{"compound": "zincblende magnesium sulfide", "system": "under uniaxial strain of -0.75% in the [111] direction", "method": "PBE+D3(BJ)", "ΔE vs. the undeformed cell [meV/atom]": 0.293, "stress along the uniaxial loading direction (positive for tension) [GPa]": -0.557}